Simulation summary

HfO2 (Pbcn, SG 60) with tin at 37.5% of cation sites, unstressed, disorder represented by a single Hf20Sn12O64 quasirandom cell
functional: HSE06 on r2SCAN+rVV10 geometries
remark: not checked against measurements; the monoclinic phase is strongly distorted
ΔE vs. monoclinic (P2_1/c): -44.6 meV per formula unit

Ti-doped tetragonal ZrO2 (P42/nmc) with 37.5% of the cation sites substituted, unstressed, disorder represented by a single Zr20Ti12O64 quasirandom cell
functional: DFT (r2SCAN)
remark: the same calculation in r2SCAN+rVV10 missed its lab check; the tetragonal cell is distorted, and is tetragonal only on average
ΔE vs. monoclinic (P2_1/c): 32.4 meV per formula unit

antipolar orthorhombic (Pbca) ZrO2 with Li on 6.25% of the cation sites and compensating vacancies on 4.69% of the O sites, stress-free, one quasi-random Zr30Li2O61 cell
functional: r2SCAN+rVV10
remark: not checked against measurements
ΔE vs. monoclinic (P2_1/c): 27.1 meV per formula unit

antipolar orthorhombic (Pbca) ZrO2 with Si on 12.5% of the cation sites, with the dopants filling adjacent cation planes in turn, normal to the polar phase's c axis, unstrained Zr28Si4O64 supercell
functional: DFT (r2SCAN)
remark: not checked against measurements; the monoclinic phase is strongly distorted
ΔE vs. monoclinic (P2_1/c): 81.6 meV per formula unit

germanium-doped ZrO2, antipolar orthorhombic phase (Pbca), dopant concentration 18.8% of cation sites, unstressed, disorder represented by a single Zr26Ge6O64 quasirandom cell
functional: HSE06 on r2SCAN+rVV10 geometries
remark: not checked against measurements; the monoclinic phase is strongly distorted
ΔE vs. monoclinic (P2_1/c): 120.1 meV per formula unit

t-phase Hf0.5Zr0.5O2 (space group P42/nmc) with 9.38 cation% Al and 9.38 cation% P, unstressed, disorder represented by a single Hf13Zr13Al3P3O64 quasirandom cell
functional: DFT-PBEsol
remark: the same calculation in r2SCAN+rVV10 missed its lab check; the tetragonal cell is distorted, and is tetragonal only on average
ΔE vs. monoclinic (P2_1/c): -62.9 meV per formula unit